TiSiO4 (Cmmm); MACE-MPA-0 (machine-learned potential); K0: 249 GPa